First-principles data

Cd₂SeTe (space group R3m); AMSET without the carriers' screening of phonons (r2SCAN's bands fitted to HSE06's, with spin-orbit coupling); Fröhlich scattering fraction for electrons in the impurity-free crystal at 900 K: 95 %; ratio of the maximum n-type power factor along the best axis to the worst-axis power factor at the same carrier concentration (AMSET, 900 K): 1.0; n-type PF_max at 900 K (AMSET, best axis): 4.9 μW/(cm K²); σ (AMSET, ne = 10¹⁹ cm⁻³, T = 900 K): 140 S/cm; μn from AMSET at 900 K and 10¹⁹ electrons/cm³: 87 cm²/(V s)
Zn2Sn2AsP3 (space group C2), temperature: 300, mass of: Zn, mass: 215.5; Boltzmann equation in r2SCAN, with Zn's mass set to 215.5; average lattice thermal conductivity at room temperature (BTE, r2SCAN) with the atomic mass of one element changed: 13.33 W/(m·K); r2SCAN Boltzmann-transport lattice thermal conductivity κl along the best-conducting direction at room temperature after mass substitution on one element: 13.88 W/(m·K); smallest principal component of the lattice thermal conductivity tensor at room temperature from the Boltzmann transport equation with r²SCAN and a modified mass for one element: 12.62 W/(m·K); κL,max/κL,min at room temperature (r²SCAN, BTE, mass of one element modified): 1.10; r2SCAN BTE isotope-pure κph at room temperature, averaged over directions, with one element assigned a different mass: 14.48 W/(m·K); mean fractional linewidth ⟨Γ/ω⟩ at room temperature from the phonon BTE (r2SCAN, one element assigned a different mass): 0.49 %